Simulation summary

PBE predicts that NbSiC2 in R3m has a density of states within about 0.2 eV of the Fermi level of 0.472 states/eV per atom and a mean Fermi velocity of 3.311 10⁵ m/s.

r2SCAN+rVV10 predicts that Sn2InAu in No. 187 (remark: doubtful) has a density of states within about 0.2 eV of the Fermi level of 0.399 states/eV per atom.

PBE predicts that Si5Ge2Sn3 in R3m (-4.5% biaxial strain in the (0001) plane) has a density of states within about 0.2 eV of the Fermi level of 0.293 states/eV per atom.

PBE gives titanium aluminide in No. 166 a density of states within about 0.2 eV of the Fermi level of 1.117 states/eV per atom, a mean Fermi velocity of 2.856 10⁵ m/s and an energy relative to the P-6m2 structure of 63.22 meV/atom.

r2SCAN predicts that boron nitride in No. 187 has a density of states within about 0.2 eV of the Fermi level of 0.207 states/eV per atom and a mean Fermi velocity of 9.066 10⁵ m/s.

r2SCAN gives RuBC in P-6m2 (remark: not the ground state) a density of states within about 0.2 eV of the Fermi level of 0.453 states/eV per atom, a mean Fermi velocity of 5.142 10⁵ m/s, a spin polarisation near the Fermi level of -28.92 % and a largest spin moment on one atom of 1.346 μB.

PBE gives BaCoFeAs2 in I-4m2 (+1% biaxial strain in the (001) plane) a density of states within about 0.2 eV of the Fermi level of 0.589 states/eV per atom, an energy relative to the unstrained cell of 1.596 meV/atom and a mean in-plane stress, positive in tension of 1.414 GPa.

rev-vdW-DF2 gives silver aluminium telluride in No. 38 (at a pressure of 1 GPa) a density of states within about 0.2 eV of the Fermi level of 0.242 states/eV per atom and a mean Fermi velocity of 8.977 10⁵ m/s.